DFT results

## ClI3InNaRb2 (No. 6)
hybrid DFT (HSE06) results
formation enthalpy: -1.4 eV per atom

## Cu2HgS2SeSnTe (No. 8)
DFT (r2SCAN) results
formation enthalpy: -0.3 eV per atom

## ordered Mg0.4Cd0.2Zn0.4Se (No. 119)
MS-PBEl results
formation enthalpy: -0.9 eV per atom

## InZn2 (No. 139)
DFT (r2SCAN) results
formation enthalpy: 0.1 eV per atom

## CuGaPt (No. 194)
DFT (r2SCAN) results
formation enthalpy: -0.4 eV per atom

## Pd3Ti2 (No. 12)
hybrid DFT (HSE06) results
remark: doubtful: it relaxed to a cell whose proportions differ from the given one's by over 8%
formation enthalpy: -0.7 eV per atom

## IrO4Ru (No. 65), superlattice period 1 + 1
DFT (PBEsol) results
formation enthalpy: -1.0 eV per atom

## Cd2PbSe4Zn (No. 6)
PET-MAD-S 1.6 (machine-learned potential) results
formation enthalpy: -0.7 eV per atom

## CHf2N4 (No. 164)
vdW-DF results
formation enthalpy: -1.4 eV per atom

## As4GaSb3 (No. 164)
optB88-vdW results
remark: doubtful: it includes the strain energy of another functional's geometry
formation enthalpy: 0.1 eV per atom

## Y3Sc2InN6 (P2/m)
hybrid DFT (HSE06) results
formation enthalpy: -1.5 eV per atom

## Pb2Sn2Se3Te (Pmmm)
mBEEF results
formation enthalpy: -0.4 eV per atom

## ordered Sn0.375Ge0.25Si0.375 (No. 8)
DFT (PBEsol) results
formation enthalpy: 0.1 eV per atom

## Na2AlGaS4 (I-4)
AM05 results
formation enthalpy: -1.0 eV per atom

## S2Sc2Te (No. 9)
DFT (PBEsol) results
formation enthalpy: -1.7 eV per atom

## GeN4SiZr (No. 74)
MS0 results
remark: doubtful: it includes the strain energy of another functional's geometry
formation enthalpy: -0.6 eV per atom

## As2K3RbZn (No. 160)
DFT (PBEsol) results
formation enthalpy: -0.4 eV per atom

## Cl6InSr2Tl (No. 146)
MACE-MPA-0 (machine-learned potential) results
formation enthalpy: -2.0 eV per atom

## AlAs4GaInY (No. 6)
DFT (PBEsol) results
formation enthalpy: -0.4 eV per atom

## CaCd2Se4Zn (No. 160)
DFT (r2SCAN) results
formation enthalpy: -1.0 eV per atom

## Al3Fe2Mn (No. 123)
DFT (r2SCAN) results
formation enthalpy: -0.2 eV per atom

## LuN3Zr2 (No. 139)
MACE-MPA-0 (machine-learned potential) results
formation enthalpy: -1.8 eV per atom

## In2PdSc (No. 123)
PET-MAD-S 1.6 (machine-learned potential) results
formation enthalpy: -0.6 eV per atom

## ordered Mg0.8Zn0.2Te (No. 160)
DFT (r2SCAN) results
formation enthalpy: -0.9 eV per atom

## BeCd4S6Zn (No. 8)
DFT (PBEsol) results
formation enthalpy: -0.7 eV per atom

## As2BaRuTa (No. 119)
optB86b-vdW results
remark: doubtful: it includes the strain energy of another functional's geometry
formation enthalpy: -0.7 eV per atom

## BIn3N2P2 (No. 115)
OFR2 results
formation enthalpy: -0.1 eV per atom

## C3Lu2N6 (No. 12)
optB88-vdW results
formation enthalpy: -1.0 eV per atom

## InTe2Y (No. 38)
DFT-LDA results
formation enthalpy: -1.0 eV per atom

## AlCuGaO4 (No. 74)
MACE-MPA-0 (machine-learned potential) results
formation enthalpy: -2.0 eV per atom

## AgO2Y (No. 12)
RPA@r²SCAN results
formation enthalpy: -2.5 eV per atom

## CsScC2S6 (R-3)
WC results
remark: doubtful: it includes the strain energy of another functional's geometry
formation enthalpy: -0.5 eV per atom